Relaxed structures from a DFT study of Mg on Si's site next to interstitial H in SiC (P63mc)

They can include metastable forms and reference structures, such as a clean host or a free molecule. Learned potentials proposed many of the starting structures, and made any amorphous part.

A periodic cell (C200HMgSi199, charge -1), relaxed in r2SCAN:
401
Lattice="15.3894 0 0 -7.6947 13.3276 0 0 0 20.1543" pbc="T T T"
Si 0 0.001 -0.002
Si 6.155 0.001 0.001
Si 9.234 0 0.003
Si 12.313 0 0
Si -1.538 2.667 0.001
Si 4.617 2.666 0.001
Si 7.694 2.666 0.004
Si 10.773 2.666 0.005
Si -3.076 5.333 0.004
Si 0 5.332 0.001
Si 3.077 5.332 0.001
Si 6.155 5.332 0.003
Si 9.234 5.332 0.004
Si -4.616 7.998 0.001
Si -1.539 7.997 0.001
Si 1.538 7.997 0.001
Si 4.615 7.998 0.001
Si 7.695 7.998 0
Si -6.156 10.663 -0.002
Si -0.001 10.662 0.001
Si 3.078 10.661 0.001
Si 6.156 10.663 -0.001
C -0.001 0 1.886
C 3.075 -0.001 1.882
C 6.154 0 1.888
C 9.233 0 1.89
C 12.312 -0.001 1.886
C -1.539 2.666 1.888
C 1.536 2.666 1.885
C 4.615 2.665 1.888
C 7.693 2.665 1.89
C 10.771 2.665 1.892
C -3.078 5.332 1.891
C -0.002 5.331 1.889
C 3.075 5.331 1.888
C 6.155 5.331 1.89
C 9.232 5.331 1.892
C -4.617 7.997 1.888
C -1.54 7.996 1.889
C 1.537 7.996 1.889
C 4.615 7.998 1.887
C 7.694 7.998 1.886
C -6.157 10.662 1.886
C -3.079 10.661 1.885
C -0.002 10.661 1.888
C 3.077 10.661 1.887
C 6.155 10.662 1.887
Si -0.002 1.777 2.519
Si 3.074 1.775 2.515
Si 6.156 1.778 2.524
Si 9.23 1.778 2.526
Si 12.311 1.776 2.519
Si -1.54 4.442 2.522
Si 1.537 4.442 2.521
Si 4.614 4.443 2.519
Si 7.693 4.439 2.526
Si 10.772 4.443 2.523
Si -3.079 7.108 2.522
Si -0.002 7.108 2.522
Si 3.076 7.108 2.521
Si 6.155 7.111 2.517
Si 9.232 7.11 2.519
Si -4.619 9.773 2.519
Si -1.541 9.773 2.521
Si 1.537 9.774 2.521
Si 4.616 9.774 2.52
Si 7.693 9.774 2.519
Si -6.158 12.439 2.517
Si -3.082 12.438 2.515
Si -0.002 12.438 2.519
Si 3.079 12.438 2.517
Si 6.155 12.439 2.519
C -0.004 1.775 4.411
C 3.069 1.773 4.404
C 6.153 1.776 4.417
C 9.228 1.777 4.42
C 12.312 1.774 4.409
C -1.542 4.442 4.416
C 1.536 4.442 4.415
C 4.612 4.443 4.41
C 7.691 4.439 4.42
C 10.77 4.442 4.414
C -3.081 7.107 4.416
C -0.002 7.107 4.416
C 3.076 7.108 4.415
C 6.153 7.114 4.405
C 9.23 7.111 4.409
C -4.621 9.772 4.411
C -1.542 9.773 4.415
C 1.537 9.773 4.415
C 4.615 9.774 4.412
C 7.692 9.774 4.412
C -6.16 12.437 4.411
C -3.087 12.434 4.404
C -0.003 12.436 4.41
C 3.081 12.435 4.405
C 6.154 12.438 4.412
Si 15.386 -0.001 5.037
Si 1.534 2.663 5.037
Si 4.606 2.661 5.029
Si 10.773 2.662 5.037
Si 13.847 2.663 5.039
Si -0.003 5.33 5.041
Si 3.077 5.33 5.042
Si 6.152 5.338 5.03
Si 9.23 5.334 5.037
Si 12.307 5.329 5.044
Si -1.542 7.996 5.041
Si 1.537 7.996 5.041
Si 4.616 7.998 5.038
Si 7.692 7.997 5.037
Si 10.768 7.996 5.039
Si -3.083 10.66 5.037
Si -0.002 10.663 5.042
Si 3.077 10.662 5.038
Si 6.154 10.662 5.038
Si 9.23 10.661 5.037
Si -4.622 13.325 5.035
Si -1.549 13.322 5.029
Si 1.543 13.322 5.03
Si 4.616 13.326 5.037
Si 7.689 2.663 5.072
C 1.529 2.663 6.922
C 4.59 2.657 6.899
C 10.782 2.658 6.911
C 13.848 2.663 6.925
C -0.004 5.33 6.929
C 3.075 5.331 6.929
C 9.231 5.344 6.911
C 12.307 5.329 6.932
C 6.148 5.352 6.901
C -1.543 7.995 6.929
C 1.536 7.996 6.928
C 4.613 8.001 6.924
C 7.691 7.999 6.925
C 10.769 7.997 6.925
C -3.086 10.656 6.922
C -0.002 10.66 6.93
C 3.079 10.658 6.924
C 6.154 10.662 6.926
C 9.229 10.661 6.925
C -4.625 13.324 6.921
C -1.56 13.31 6.899
C 1.553 13.312 6.901
C 4.616 13.325 6.925
C 7.691 13.326 6.925
C 7.684 2.66 6.976
Si 7.691 0.816 7.547
Si 4.613 0.887 7.548
Si 6.09 3.588 7.547
Si 1.534 0.887 7.556
Si 10.768 0.887 7.554
Si 13.847 0.887 7.558
Si 3.065 3.55 7.56
Si 12.31 3.548 7.566
Si -0.006 3.551 7.559
Si 9.27 3.576 7.566
Si -1.544 6.217 7.561
Si 1.536 6.218 7.56
Si 4.614 6.226 7.564
Si 7.69 6.217 7.554
Si 10.766 6.222 7.566
Si -3.084 8.883 7.559
Si -0.003 8.884 7.56
Si 3.077 8.885 7.559
Si 6.153 8.885 7.558
Si 9.23 8.884 7.558
Si -4.621 11.549 7.556
Si -1.55 11.543 7.56
Si 1.543 11.546 7.564
Si 4.615 11.549 7.558
Si 7.692 11.55 7.557
C 7.691 0.632 9.363
C 4.614 0.888 9.443
C 10.769 0.886 9.45
C 9.391 3.646 9.397
C 5.931 3.68 9.363
C 7.69 6.219 9.45
C 1.533 0.886 9.452
C 13.85 0.886 9.454
C 12.34 3.547 9.461
C -0.008 3.553 9.454
C 3.025 3.55 9.453
C -1.541 6.219 9.456
C 1.532 6.221 9.454
C 10.78 6.248 9.461
C 4.597 6.259 9.46
C -3.084 8.88 9.454
C -0.003 8.879 9.454
C 3.076 8.885 9.454
C 6.154 8.889 9.454
C 9.23 8.887 9.454
C -4.623 11.548 9.452
C -1.569 11.507 9.453
C 1.563 11.515 9.46
C 4.618 11.548 9.454
C 7.692 11.55 9.453
Mg 7.619 2.622 9.609
Si 4.589 2.688 10.048
Si -1.534 13.293 10.048
Si 3.08 0.002 10.068
Si 12.304 0.002 10.073
Si -1.534 2.665 10.077
Si 1.519 2.665 10.075
Si 10.775 2.679 10.063
Si -0.004 5.329 10.074
Si 3.074 5.332 10.069
Si 6.13 5.334 10.06
Si 9.246 5.327 10.063
Si 12.306 5.329 10.074
Si -4.616 8.002 10.077
Si -1.543 7.995 10.074
Si 1.537 7.996 10.074
Si 4.608 8.008 10.077
Si 7.692 7.99 10.073
Si -3.089 10.646 10.075
Si -0.002 10.659 10.069
Si 3.083 10.65 10.077
Si 6.155 10.663 10.075
Si 9.23 10.662 10.074
Si 1.528 13.304 10.06
Si 7.692 13.326 10.074
H 8.189 2.952 11.208
C 0.001 0 11.967
C 3.08 0.002 11.962
C 6.16 -0.001 11.953
C 9.237 0.002 11.972
C 12.313 0 11.968
C -1.534 2.664 11.97
C 1.537 2.664 11.968
C 4.618 2.671 11.953
C 10.776 2.664 11.975
C -0.001 5.331 11.966
C 3.078 5.332 11.965
C 6.159 5.334 11.972
C 9.233 5.336 11.975
C 12.31 5.331 11.969
C -4.616 8.003 11.97
C -1.54 7.997 11.966
C 1.539 7.997 11.966
C 4.616 8.002 11.97
C 7.695 7.998 11.968
C -6.156 10.664 11.967
C -3.08 10.662 11.968
C 0 10.663 11.965
C 3.082 10.66 11.97
C 6.157 10.663 11.968
C 7.744 2.695 12.161
Si 0.002 1.777 12.598
Si 3.083 1.78 12.588
Si 6.155 1.777 12.568
Si 12.315 1.779 12.596
Si -1.54 4.442 12.595
Si 1.541 4.443 12.593
Si 4.621 4.445 12.592
Si 10.77 4.442 12.601
Si -3.079 7.108 12.595
Si 0 7.109 12.593
Si 3.079 7.109 12.594
Si 6.154 7.11 12.595
Si 9.237 7.111 12.596
Si -4.616 9.777 12.598
Si -1.539 9.776 12.593
Si 1.539 9.775 12.594
Si 4.618 9.775 12.599
Si 7.695 9.774 12.595
Si -6.153 12.441 12.592
Si -3.073 12.443 12.588
Si 0.004 12.443 12.592
Si 3.078 12.437 12.595
Si 6.156 12.44 12.595
Si 9.278 1.755 12.667
Si 7.697 4.493 12.667
C 0.004 1.778 14.495
C 3.083 1.78 14.489
C 6.166 1.784 14.48
C 9.257 1.766 14.543
C 12.318 1.778 14.497
C -1.538 4.444 14.494
C 1.541 4.444 14.492
C 4.621 4.447 14.495
C 10.772 4.443 14.503
C 7.696 4.469 14.543
C -3.077 7.11 14.494
C 0.001 7.109 14.492
C 3.079 7.11 14.493
C 6.156 7.114 14.497
C 9.237 7.114 14.497
C -4.615 9.778 14.495
C -1.537 9.775 14.492
C 1.54 9.775 14.493
C 4.619 9.776 14.496
C 7.697 9.776 14.493
C -6.153 12.442 14.491
C -3.073 12.443 14.489
C 0.005 12.441 14.495
C 3.082 12.437 14.497
C 6.159 12.44 14.493
Si 0.003 0.001 15.114
Si 3.082 0.003 15.11
Si 6.161 0.006 15.109
Si 12.315 0.001 15.116
Si -1.534 2.667 15.116
Si 1.544 2.667 15.112
Si 4.624 2.669 15.109
Si 7.703 2.671 15.124
Si 10.786 2.667 15.135
Si -3.077 5.333 15.117
Si 0.002 5.332 15.113
Si 3.08 5.332 15.114
Si 6.151 5.343 15.134
Si 9.241 5.343 15.135
Si -4.614 8.001 15.116
Si -1.538 7.998 15.113
Si 1.54 7.998 15.113
Si 4.617 7.999 15.116
Si 7.696 8 15.116
Si -6.154 10.665 15.114
Si -3.075 10.667 15.112
Si 0.002 10.664 15.114
Si 3.08 10.662 15.116
Si 6.158 10.664 15.115
Si 1.546 13.319 15.134
C 0.002 0.001 17.004
C 3.08 0.002 17.002
C 6.158 0.003 17.002
C 12.313 0.001 17.007
C -1.536 2.668 17.007
C 1.542 2.667 17.003
C 4.621 2.667 17.002
C 7.697 2.667 17.013
C 10.78 2.669 17.02
C -3.075 5.333 17.009
C 0.001 5.333 17.005
C 3.079 5.333 17.006
C 6.152 5.337 17.019
C 9.24 5.337 17.02
C -4.614 7.999 17.007
C -1.538 7.998 17.005
C 1.539 7.998 17.005
C 4.617 7.998 17.007
C 7.696 7.999 17.007
C -6.155 10.664 17.004
C -3.076 10.665 17.003
C 0.001 10.663 17.006
C 3.078 10.662 17.007
C 6.157 10.664 17.006
C 1.541 13.323 17.019
Si 1.541 0.89 17.632
Si 4.619 0.891 17.633
Si 7.696 0.889 17.639
Si 10.775 0.889 17.642
Si 13.852 0.89 17.635
Si 0.003 3.556 17.634
Si 3.081 3.555 17.633
Si 6.157 3.556 17.639
Si 9.237 3.557 17.643
Si 12.316 3.557 17.643
Si -1.537 6.221 17.636
Si 1.539 6.221 17.635
Si 4.615 6.222 17.641
Si 7.696 6.223 17.642
Si 10.777 6.223 17.643
Si -3.076 8.888 17.634
Si 0.001 8.886 17.635
Si 3.078 8.886 17.636
Si 6.156 8.887 17.636
Si 9.235 8.887 17.635
Si 1.54 11.548 17.641
Si -4.615 11.553 17.632
Si -1.537 11.553 17.633
Si 4.618 11.551 17.636
Si 7.696 11.552 17.635
C 1.539 0.89 19.528
C 4.617 0.889 19.529
C 7.695 0.889 19.534
C 10.773 0.889 19.535
C 13.851 0.89 19.53
C 0.001 3.556 19.53
C 3.079 3.555 19.53
C 6.156 3.555 19.534
C 9.234 3.555 19.536
C 12.313 3.556 19.536
C -1.538 6.221 19.532
C 1.538 6.22 19.531
C 4.615 6.221 19.535
C 7.695 6.221 19.535
C 10.775 6.221 19.536
C -3.077 8.886 19.53
C 0 8.885 19.531
C 3.077 8.885 19.531
C 6.155 8.886 19.531
C 9.234 8.886 19.53
C 1.539 11.55 19.535
C -4.617 11.551 19.528
C -1.538 11.552 19.53
C 4.617 11.551 19.531
C 7.695 11.551 19.53
Si 3.078 0.001 20.15
Si 1.539 2.667 20.152
Si -3.078 10.663 20.152
